[LDA] (100)-oriented CaFeCoC2 surface (I-4m2), 10.2 Å film: density of states within about 0.2 eV of the Fermi level = 0.500 states/eV per atom
[r2SCAN] Mn2Fe3Al4 (P-3m1), (10-10) surface, 7.1 Å film: density of states within about 0.2 eV of the Fermi level = 0.568 states/eV per atom, spin polarisation near the Fermi level = -32.67 %, largest spin moment on one atom = 3.812 μB